Relaxed structures from a DFT study of O on P's site at the P core of the 90° Shockley partial in InP (F-43m)

They can include metastable forms and reference structures, such as a clean host or a free molecule. Learned potentials proposed many of the starting structures, and made any amorphous part.

The defect in the dipole's cell (In288OP287, charge -2, net moment 1 μB), relaxed in r2SCAN:
576
Lattice="20.4103 -20.5032 0.021 22.9027 20.5032 -0.0398 0 0 16.707" pbc="T T T"
P 21.222 -17.525 0.024
In 23.616 -16.664 0.021
P 16.284 -14.091 0.024
In 18.699 -13.24 0.018
P 11.417 -10.682 0.029
P 18.673 -10.677 0.01
In 8.948 -6.379 0.024
P 8.849 -3.821 0.024
In 3.96 -2.987 0.02
P 39.664 -0.437 0
In 1.111 0.421 0.024
In 8.189 0.402 0.042
P 36.891 2.959 0.021
In 39.295 3.848 -0.003
In 17.379 3.914 -0.012
P 31.898 6.322 0.026
P 24.605 6.412 -0.013
P 17.439 6.458 -0.005
In 27.034 7.245 -0.003
In 34.314 7.229 0.008
In 19.832 7.294 -0.013
P 19.835 9.845 -0.003
P 27.056 9.811 -0.006
In 15.028 10.673 0.017
In 22.234 10.697 -0.011
In 29.479 10.659 0.012
P 29.44 13.227 -0.007
P 22.175 13.254 -0.009
In 17.355 14.093 0.014
In 24.582 14.1 -0.013
P 24.45 16.656 -0.021
In 19.597 17.52 0.001
P 37.636 -3.862 0.061
In 33.024 -2.883 0.111
O 33.132 -0.765 0.111
P 3.538 -0.447 0.081
In 37.217 0.397 0.072
In 31.908 3.729 0.101
P 14.975 13.223 0.067
In 14.545 0.599 0.194
In 12.057 0.597 1.465
P 12.749 -3.725 1.932
In 12.667 -6.306 2.035
P 30.32 -0.544 1.994
P 22.971 -0.427 2.049
In 25.436 0.423 1.984
P 11.43 3.042 2.013
P 25.73 2.979 2.049
In 6.76 3.896 2.037
In 13.79 3.951 2.042
In 9.071 7.293 2.024
P 17.628 -17.506 2.12
In 20.033 -16.653 2.115
P 19.917 -14.095 2.103
P 27.089 -14.059 2.066
In 15.039 -13.262 2.115
In 22.321 -13.243 2.096
P 15.041 -10.681 2.102
P 22.285 -10.685 2.088
P 29.454 -10.669 2.065
In 31.862 -9.861 2.073
In 10.214 -9.783 2.123
In 17.464 -9.82 2.1
In 24.684 -9.821 2.084
P 17.516 -7.253 2.1
P 24.717 -7.268 2.077
P 31.838 -7.326 2.069
P 10.228 -7.191 2.109
In 19.943 -6.4 2.089
In 27.12 -6.417 2.071
P 27.226 -3.868 2.058
P 5.22 -3.827 2.119
P 20.099 -3.839 2.091
In 22.528 -2.964 2.07
In 29.618 -2.997 2.06
In 7.642 -2.922 2.15
In 15.276 -2.928 2.057
In 36.447 -2.922 2.138
P 15.906 -0.441 2.112
P 35.908 -0.433 2.096
In 4.787 0.426 2.146
In 18.279 0.431 2.098
In 40.85 0.442 2.075
P 33.154 2.73 2.122
P 4.398 2.974 2.083
P 18.509 2.99 2.074
In 35.567 3.724 2.101
In 28.203 3.783 2.054
In 20.905 3.858 2.073
P 35.529 6.326 2.085
P 21.005 6.417 2.075
P 28.259 6.362 2.072
P 13.842 6.485 2.072
In 30.704 7.187 2.132
In 16.242 7.29 2.081
In 23.411 7.277 2.076
P 16.234 9.836 2.095
P 23.435 9.838 2.079
P 30.712 9.783 2.097
In 18.627 10.687 2.083
In 25.85 10.688 2.081
P 18.569 13.236 2.089
P 25.808 13.251 2.078
In 20.957 14.098 2.08
In 28.227 14.113 2.084
P 20.825 16.65 2.075
In 23.213 17.51 2.066
P 22.851 20.057 2.068
In 34.176 -6.359 2.151
In 33.073 0.043 2.169
P 34.075 -3.799 2.251
P 7.241 -0.382 2.26
P 12.319 -0.422 3.855
In 28.993 0.356 3.976
P 30.641 -4.042 4.138
In 26.104 -2.978 4.142
In 11.64 -2.888 4.091
P 26.538 -0.447 4.1
In 37.228 0.436 4.071
P 14.926 2.977 4.113
P 7.88 3.103 4.147
In 24.523 3.846 4.136
In 10.27 3.943 4.112
P 10.261 6.485 4.114
P 21.232 -17.521 4.204
In 23.63 -16.664 4.197
P 16.294 -14.089 4.197
P 23.512 -14.109 4.185
In 25.905 -13.25 4.172
In 18.708 -13.24 4.191
P 11.419 -10.698 4.203
P 18.682 -10.679 4.183
P 25.857 -10.699 4.169
In 28.254 -9.862 4.159
In 13.828 -9.778 4.18
In 21.094 -9.826 4.177
P 21.14 -7.267 4.171
P 28.25 -7.325 4.161
P 13.856 -7.189 4.156
In 30.657 -6.55 4.168
In 16.305 -6.366 4.184
In 23.547 -6.397 4.163
In 9.027 -6.25 4.2
P 37.672 -3.865 4.18
P 16.426 -3.801 4.188
P 23.691 -3.843 4.155
P 9.062 -3.641 4.207
In 3.934 -2.998 4.198
In 18.895 -2.961 4.17
P 3.543 -0.453 4.19
P 19.363 -0.429 4.224
P 39.68 -0.422 4.158
In 1.136 0.429 4.178
In 14.716 0.403 4.189
In 21.799 0.437 4.158
P 29.402 2.902 4.151
P 22.095 2.99 4.152
P 36.887 2.989 4.187
In 31.938 3.577 4.231
In 17.313 3.843 4.152
In 39.299 3.852 4.166
P 31.914 6.226 4.204
P 17.406 6.404 4.164
P 24.622 6.413 4.153
In 34.306 7.208 4.171
In 12.656 7.307 4.157
In 19.803 7.261 4.161
In 27.049 7.258 4.151
P 12.639 9.845 4.156
P 19.82 9.818 4.166
P 27.083 9.833 4.161
In 15.03 10.69 4.171
In 22.219 10.68 4.166
In 29.509 10.706 4.172
P 14.983 13.237 4.184
P 22.166 13.237 4.167
P 29.508 13.294 4.164
In 17.367 14.093 4.171
In 24.57 14.089 4.164
P 24.432 16.644 4.158
In 19.622 17.534 4.158
In 32.906 -2.986 4.413
In 8.361 0.583 4.39
P 32.254 -0.548 5.014
In 10.848 0.587 5.656
P 30.199 -0.625 5.999
In 27.107 -6.442 6.249
P 27.19 -3.896 6.246
P 20.099 -3.846 6.246
In 29.585 -3.097 6.215
In 22.526 -2.973 6.239
P 36.205 -0.47 6.206
P 22.964 -0.437 6.237
In 25.387 0.444 6.192
In 40.876 0.442 6.233
P 11.437 3.037 6.175
P 18.486 2.986 6.245
P 25.712 2.993 6.229
In 20.896 3.844 6.235
In 28.171 3.821 6.206
In 13.826 3.865 6.216
P 13.836 6.422 6.225
P 21 6.407 6.247
P 28.248 6.389 6.242
In 9.069 7.28 6.216
In 16.225 7.277 6.247
In 23.409 7.263 6.24
In 25.846 10.67 6.248
P 18.572 13.22 6.249
P 25.798 13.233 6.25
In 28.216 14.089 6.247
P 20.827 16.652 6.246
P 22.894 20.07 6.246
P 17.616 -17.51 6.302
In 20.027 -16.66 6.294
P 19.911 -14.1 6.284
P 27.086 -14.069 6.275
In 22.317 -13.25 6.275
In 15.07 -13.228 6.282
P 15.052 -10.658 6.265
P 22.279 -10.691 6.268
P 29.451 -10.678 6.25
In 31.853 -9.86 6.272
In 10.214 -9.785 6.284
In 17.476 -9.816 6.269
In 24.678 -9.827 6.254
P 17.525 -7.255 6.257
P 24.704 -7.276 6.255
P 31.844 -7.326 6.273
P 10.227 -7.193 6.285
In 34.229 -6.48 6.324
In 19.949 -6.402 6.256
In 12.665 -6.307 6.268
P 5.199 -3.858 6.276
P 12.736 -3.72 6.272
In 36.509 -3.015 6.275
In 7.608 -2.931 6.273
In 15.242 -2.911 6.298
P 6.993 -0.44 6.323
In 4.624 0.417 6.315
In 18.121 0.439 6.297
P 4.385 2.977 6.272
In 35.654 3.826 6.294
In 6.758 3.884 6.264
P 35.561 6.395 6.268
In 30.697 7.198 6.255
P 16.224 9.829 6.254
P 23.431 9.824 6.251
P 30.71 9.791 6.256
In 18.623 10.671 6.251
In 20.958 14.097 6.254
In 23.217 17.516 6.25
P 34.18 -3.947 6.392
P 15.659 -0.374 6.412
P 33.251 2.892 6.406
In 33.848 0.378 6.753
P 10.576 -0.44 8.033
In 29.067 0.411 8.129
In 25.897 -13.204 8.348
P 25.871 -10.656 8.345
In 28.276 -9.819 8.336
P 28.299 -7.268 8.338
P 13.888 -7.235 8.333
In 23.537 -6.4 8.342
P 30.777 -3.875 8.332
P 16.477 -3.842 8.342
P 23.675 -3.842 8.336
In 18.922 -2.982 8.34
In 26.083 -2.961 8.317
In 11.265 -2.91 8.265
P 39.761 -0.45 8.344
P 19.364 -0.448 8.332
P 26.58 -0.435 8.257
In 21.774 0.442 8.305
In 37.362 0.395 8.267
P 7.937 2.976 8.328
P 22.079 2.992 8.328
P 29.39 2.958 8.297
P 15.006 3.111 8.328
In 10.296 3.892 8.275
In 17.379 3.917 8.336
In 24.507 3.853 8.315
P 10.256 6.438 8.295
P 24.607 6.413 8.334
P 17.435 6.463 8.338
In 27.036 7.246 8.334
In 12.657 7.253 8.314
In 19.831 7.293 8.337
P 12.646 9.792 8.32
P 19.831 9.844 8.345
P 27.055 9.811 8.342
In 29.483 10.649 8.349
In 22.232 10.693 8.341
P 22.173 13.249 8.345
P 29.44 13.22 8.341
In 17.381 14.041 8.345
In 24.581 14.095 8.341
P 24.451 16.652 8.338
In 19.63 17.497 8.345
P 21.225 -17.525 8.386
In 23.619 -16.662 8.378
P 16.281 -14.093 8.378
P 23.515 -14.102 8.365
In 18.699 -13.242 8.372
P 11.414 -10.679 8.383
P 18.672 -10.679 8.363
In 13.837 -9.808 8.36
In 21.086 -9.826 8.356
P 21.127 -7.265 8.352
In 8.947 -6.38 8.376
In 16.327 -6.398 8.35
In 30.701 -6.43 8.352
P 37.684 -3.92 8.359
P 8.847 -3.822 8.377
In 3.961 -2.992 8.377
P 3.549 -0.45 8.447
In 1.129 0.423 8.406
In 8.186 0.399 8.396
P 36.888 2.936 8.381
In 31.876 3.751 8.413
In 39.294 3.848 8.358
P 31.888 6.337 8.374
In 34.308 7.234 8.353
In 15.037 10.642 8.358
P 14.995 13.184 8.396
In 14.548 0.597 8.545
In 33.184 -3.082 8.562
P 33.94 -0.63 9.221
In 12.06 0.594 9.817
P 35.974 -0.624 10.176
P 12.749 -3.724 10.285
P 29.983 -0.496 10.304
In 25.352 0.445 10.332
P 27.084 -14.067 10.42
P 22.281 -10.689 10.442
P 29.444 -10.688 10.419
In 31.856 -9.906 10.424
In 24.68 -9.824 10.436
P 31.837 -7.375 10.421
P 24.71 -7.27 10.428
In 19.932 -6.407 10.441
In 27.112 -6.422 10.419
In 12.667 -6.305 10.389
P 27.209 -3.868 10.402
P 20.079 -3.846 10.442
In 22.504 -2.969 10.417
In 29.61 -3.039 10.403
In 15.276 -2.928 10.41
P 22.914 -0.428 10.405
In 18.283 0.433 10.45
P 4.397 2.969 10.44
P 11.43 3.038 10.366
P 18.509 2.993 10.424
P 25.708 2.99 10.404
In 35.536 3.698 10.45
In 28.173 3.811 10.404
In 6.759 3.889 10.391
In 13.791 3.945 10.394
In 20.907 3.857 10.424
P 35.504 6.303 10.436
P 21.004 6.418 10.429
P 28.245 6.381 10.427
P 13.842 6.479 10.424
In 9.066 7.276 10.377
In 16.244 7.279 10.434
In 23.412 7.273 10.427
P 23.433 9.835 10.433
P 30.708 9.797 10.448
In 18.628 10.674 10.441
In 25.849 10.683 10.434
P 18.571 13.225 10.45
P 25.807 13.247 10.434
In 20.959 14.088 10.439
In 28.227 14.107 10.434
P 20.827 16.643 10.439
In 23.215 17.505 10.427
P 22.84 20.053 10.44
P 17.626 -17.512 10.48
In 20.034 -16.656 10.474
P 19.911 -14.1 10.459
In 15.022 -13.279 10.466
In 22.317 -13.246 10.451
P 15.03 -10.695 10.455
In 10.213 -9.779 10.476
In 17.455 -9.831 10.453
P 17.507 -7.262 10.453
P 10.227 -7.188 10.463
In 34.219 -6.551 10.539
P 5.22 -3.832 10.475
In 36.504 -3.134 10.465
In 7.642 -2.925 10.505
P 15.91 -0.44 10.465
In 4.79 0.422 10.511
In 40.838 0.439 10.461
In 30.686 7.207 10.474
P 16.235 9.824 10.451
P 7.244 -0.385 10.618
P 33.021 2.872 10.569
P 34.158 -4.024 10.681
In 32.3 0.401 10.884
P 12.323 -0.422 12.209
In 11.642 -2.888 12.445
In 28.805 0.413 12.362
P 16.269 -14.116 12.55
P 23.506 -14.114 12.539
In 18.688 -13.258 12.545
In 25.9 -13.258 12.526
P 18.669 -10.695 12.536
P 25.846 -10.708 12.522
In 28.244 -9.881 12.512
In 13.827 -9.781 12.535
In 21.082 -9.837 12.53
P 21.127 -7.278 12.523
P 28.23 -7.344 12.509
P 13.854 -7.192 12.51
In 30.644 -6.609 12.511
In 16.303 -6.369 12.538
In 23.532 -6.406 12.513
P 30.608 -4.096 12.471
P 23.662 -3.851 12.502
P 16.423 -3.804 12.543
In 18.89 -2.963 12.528
In 26.068 -2.988 12.483
P 26.415 -0.443 12.464
P 39.538 -0.439 12.476
In 1.123 0.422 12.548
In 14.72 0.403 12.543
In 21.786 0.438 12.532
In 37.038 0.404 12.461
P 29.35 2.93 12.519
P 14.928 2.977 12.468
P 22.089 2.99 12.511
P 36.838 2.955 12.53
P 7.881 3.098 12.501
In 17.316 3.841 12.507
In 24.515 3.849 12.502
In 39.275 3.823 12.515
In 10.271 3.936 12.466
P 17.406 6.402 12.523
P 24.618 6.414 12.512
P 10.259 6.477 12.468
In 34.305 7.212 12.532
In 12.656 7.29 12.513
In 19.803 7.262 12.519
In 27.045 7.261 12.519
P 12.639 9.826 12.513
P 19.818 9.82 12.53
P 27.081 9.835 12.519
In 22.219 10.678 12.524
In 29.505 10.712 12.528
P 22.163 13.236 12.529
P 29.508 13.297 12.518
In 17.375 14.06 12.546
In 24.568 14.086 12.521
P 24.429 16.642 12.521
In 19.617 17.526 12.517
P 21.233 -17.527 12.559
In 23.63 -16.668 12.551
P 11.416 -10.697 12.556
In 9.027 -6.249 12.554
P 37.678 -3.891 12.58
P 9.065 -3.641 12.561
In 3.932 -3.002 12.555
P 3.534 -0.457 12.55
P 19.353 -0.43 12.585
P 31.881 6.312 12.59
In 15.043 10.634 12.552
P 15.006 13.17 12.603
In 32.903 -3.155 12.733
In 8.367 0.58 12.745
In 31.855 3.718 12.68
P 32.186 -0.682 13.295
In 10.852 0.586 14.011
P 30.16 -0.658 14.242
In 29.545 -3.145 14.537
P 11.438 3.037 14.531
P 17.603 -17.519 14.644
In 20.017 -16.67 14.641
P 19.901 -14.11 14.635
P 27.084 -14.071 14.628
In 22.308 -13.257 14.627
In 15.054 -13.248 14.639
P 15.044 -10.674 14.618
P 22.271 -10.698 14.621
P 29.447 -10.684 14.603
In 31.852 -9.872 14.625
In 10.216 -9.783 14.643
In 17.469 -9.825 14.623
In 24.669 -9.835 14.608
P 17.521 -7.262 14.611
P 24.691 -7.283 14.605
P 31.831 -7.338 14.627
P 10.228 -7.191 14.639
In 27.093 -6.454 14.599
In 19.945 -6.406 14.612
In 12.666 -6.306 14.622
P 5.201 -3.858 14.631
P 27.15 -3.905 14.58
P 20.097 -3.849 14.602
P 12.737 -3.72 14.627
In 22.524 -2.977 14.602
In 7.611 -2.931 14.627
P 36.09 -0.485 14.643
P 22.96 -0.44 14.61
In 25.381 0.445 14.608
In 40.769 0.424 14.581
P 4.387 2.975 14.625
P 18.485 2.985 14.602
P 25.699 2.993 14.6
In 20.895 3.844 14.596
In 28.153 3.817 14.607
In 6.76 3.882 14.616
In 13.827 3.864 14.572
P 13.837 6.421 14.585
P 21 6.406 14.604
P 28.241 6.387 14.613
P 35.544 6.363 14.62
In 9.068 7.276 14.569
In 16.229 7.266 14.614
In 23.408 7.263 14.601
P 16.232 9.815 14.642
P 23.432 9.824 14.608
P 30.703 9.816 14.623
In 18.622 10.678 14.62
In 25.847 10.671 14.608
P 18.566 13.231 14.639
P 25.8 13.232 14.605
In 20.953 14.105 14.615
In 28.216 14.089 14.602
P 20.811 16.662 14.615
In 23.203 17.522 14.606
P 22.822 20.071 14.588
In 34.208 -6.479 14.699
In 36.48 -3.024 14.659
In 15.243 -2.912 14.654
P 6.997 -0.441 14.677
In 4.628 0.416 14.666
In 18.119 0.438 14.66
In 35.608 3.785 14.661
In 30.676 7.235 14.657
P 34.145 -3.935 14.776
P 15.658 -0.374 14.77
P 33.204 2.832 14.767
In 33.684 0.282 15.088
P 10.578 -0.44 16.387
In 11.266 -2.91 16.619
P 26.689 -0.445 16.605
In 29.243 0.347 16.602
In 10.298 3.897 16.629
P 23.512 -14.104 16.716
In 25.894 -13.207 16.7
P 25.866 -10.66 16.697
In 13.839 -9.808 16.713
In 21.087 -9.823 16.71
In 28.27 -9.824 16.688
P 21.132 -7.263 16.706
P 28.281 -7.277 16.687
P 13.89 -7.235 16.686
In 16.329 -6.397 16.704
In 23.543 -6.398 16.699
In 30.678 -6.436 16.7
P 30.7 -3.893 16.661
P 16.481 -3.842 16.697
P 23.691 -3.839 16.69
In 18.928 -2.983 16.699
In 26.105 -2.959 16.683
P 19.369 -0.449 16.693
In 21.78 0.439 16.68
P 29.424 2.921 16.654
P 7.939 2.979 16.683
P 22.078 2.99 16.688
P 15.005 3.111 16.685
In 24.504 3.853 16.689
P 10.258 6.444 16.65
In 12.658 7.264 16.671
P 12.644 9.804 16.681
